{"compound": "gas-phase ligand exchange Ir(hfac)(CO)2 + AlCl3 → IrCl(CO)2 + Al(hfac)Cl2", "system": "hfac: hexafluoroacetylacetonate", "method": "ωB97M-V//ωB97X-D3(BJ)", "remark": "not checked against measurements", "TS enthalpy at 298 K relative to separated reactants (singlet pathway, step 1 of 2) [kJ mol⁻¹]": -57.4}
{"compound": "gas-phase reaction Ru(C2H5)Cp(CO)2 + Si(NH2)4 → Ru(C2H5)(NH2)(CO)2 + Si(NH2)3(cyclo[CHCHCHCHCH])", "system": "second reactant: a molecular model of an amino group; surface modeled: silicon nitride", "method": "r2SCAN-D4//ωB97X-D3(BJ)", "remark": "not checked against measurements; another of the model's groups binds in the highest saddle, which may lie too low", "TS enthalpy at 298 K relative to separated reactants (singlet pathway, step 2 of 2) [kJ mol⁻¹]": 134.5}
{"compound": "CoCl2 + SiF2 → Co(SiClF2)Cl (insertion, gas phase)", "method": "PW6B95-D3(BJ)//ωB97X-D3(BJ)", "remark": "the same calculation in ωB97M-V missed its lab check on activation energies", "H(TS) − H(separated reactants) at 298 K, quartet path, step 2 of 2 [kJ mol⁻¹]": -87.6}
{"compound": "reaction of MoO(NH2)2Cl2 with NH3 to form MoO(NH2)3Cl and HCl in the gas phase", "method": "ωB97M-V//ωB97X-D3(BJ)", "remark": "this method missed its lab check on activation energies; a lower saddle may exist", "TS enthalpy at 298 K relative to separated reactants (singlet pathway, step 1 of 2) [kJ mol⁻¹]": 40.5}
{"compound": "Pt(CH2CHCH2)2 + SiH3N(CH3)2 → Pt(CH2CHCH2)(N(CH3)2) + SiH3CH2CHCH2 (ligand exchange, gas phase)", "method": "r2SCAN-D4//ωB97X-D3(BJ)", "remark": "not checked against measurements", "TS enthalpy at 298 K relative to separated reactants (singlet pathway, step 1 of 2) [kJ mol⁻¹]": 82.7}
{"compound": "gas-phase ligand exchange Ir(EtCp)(CO)2 + AlCl3 → IrCl(CO)2 + Al(EtCp)Cl2", "method": "r2SCAN-D4//ωB97X-D3(BJ)", "remark": "not checked against measurements", "TS enthalpy at 298 K relative to separated reactants (singlet pathway, step 2 of 2) [kJ mol⁻¹]": 17.3}
{"compound": "gas-phase ligand exchange NbCp(CO)4 + AlCl3 → NbCl(CO)4 + AlCpCl2", "method": "PBE0-D3(BJ)//ωB97X-D3(BJ)", "remark": "not checked against measurements; one step's saddle wasn't found in DFT", "TS enthalpy at 298 K relative to separated reactants (singlet pathway, step 1 of 2) [kJ mol⁻¹]": 43.8}
{"compound": "the gas-phase ligand exchange Rh(Me-amd)(CO)2 + AlCl3 → RhCl(CO)2 + Al(Me-amd)Cl2", "system": "Me-amd: N,N'-dimethylacetamidinate", "method": "ωB97M-V//ωB97X-D3(BJ)", "remark": "not checked against measurements", "TS enthalpy at 298 K relative to separated reactants (singlet pathway, step 1 of 2) [kJ mol⁻¹]": -152.5}
{"compound": "the gas-phase ligand exchange RuCl2(CO)3 + Al(CH3)3 → Ru(CH3)Cl(CO)3 + Al(CH3)2Cl", "method": "PW6B95-D3(BJ)//ωB97X-D3(BJ) (ωB97X-V for some structures)", "remark": "not checked against measurements", "TS enthalpy at 298 K relative to separated reactants (singlet pathway, step 2 of 2) [kJ mol⁻¹]": -90.2}
{"compound": "the gas-phase ligand exchange WBr5 + Al(CH3)3 → W(CH3)Br4 + Al(CH3)2Br", "method": "PW6B95-D3(BJ)//ωB97X-D3(BJ) (ωB97X-V for some structures)", "remark": "not checked against measurements; part of the path wasn't followed, so the barrier may be higher; strong spin-orbit coupling is left out", "transition-state enthalpy at 298 K (relative to the separated reactants, doublet path) [kJ/mol]": -41.5}
{"compound": "gas-phase protolysis Ru(CH3)Cp(CO)2 + HBr → RuCpBr(CO)2 + CH4", "method": "ωB97M-V//ωB97X-D3(BJ)", "remark": "this method missed its lab check on activation energies", "TS enthalpy at 298 K relative to separated reactants (singlet pathway, step 1 of 2) [kJ mol⁻¹]": 67.6}
{"compound": "reaction of Pt(CH3O)Cl(CO)2 with CH3OH to form Pt(CH3O)2(CO)2 and HCl in the gas phase", "method": "CCSD(T)//ωB97X-D3(BJ)", "remark": "the same calculation in ωB97M-V missed its lab check on activation energies; a lower saddle may exist; its basis overbinds saddles with such heavy atoms, so the barrier is probably too low", "TS enthalpy at 298 K relative to separated reactants (singlet pathway, step 1 of 2) [kJ mol⁻¹]": 53.4}
{"compound": "metathesis reaction WO(CH3)2F2 + Al(CH3)3 → WO(CH3)3F + Al(CH3)2F in the gas phase", "method": "PBE0-D3(BJ)//ωB97X-D3(BJ)", "remark": "not checked against measurements", "TS enthalpy at 298 K relative to separated reactants (singlet pathway, step 2 of 2) [kJ mol⁻¹]": -64.1}
{"compound": "gas-phase addition Nb((CH3)3CN)(N(CH3)2)3 + BH3 -> NbH(BH2NC(CH3)3)(N(CH3)2)3", "method": "ωB97M-V//ωB97X-D3(BJ)", "remark": "not checked against measurements; part of the path wasn't followed, so the barrier may be higher; a lower saddle may exist", "TS enthalpy at 298 K relative to separated reactants (singlet pathway, step 2 of 2) [kJ mol⁻¹]": -88.2}
{"compound": "gas-phase silylation Ir(hfac)(CO)2 + Si2H6 → Ir(SiH3)(CO)2 + SiH3OC(CF3)(CHC(CF3)(O))", "system": "hfac: hexafluoroacetylacetonate", "method": "r2SCAN-D4//ωB97X-D3(BJ)", "remark": "not checked against measurements", "TS enthalpy at 298 K relative to separated reactants (singlet pathway, step 1 of 2) [kJ mol⁻¹]": 68.9}
{"compound": "metathesis reaction IrCl(CO)3 + Si2H6 → IrH(CO)3 + SiH3SiH2Cl in the gas phase", "method": "ωB97M-V//ωB97X-D3(BJ)", "remark": "not checked against measurements", "TS enthalpy at 298 K relative to separated reactants (singlet pathway, step 1 of 2) [kJ mol⁻¹]": 22.2}